Calculated properties

r2SCAN+rVV10 run on HfSiSe (space group P4/nmm), (001) surface, slab: large finished: adsorption energy of H from the exchange-correlation functional chosen for this run = 0.80 eV
r²SCAN run on wurtzite ZnS (space group P63mc), (11-20) surface finished: ionization energy = 6.37 eV; vs experiment: ZnS (phase not stated): ionisation energy = 7.5 eV (photothreshold)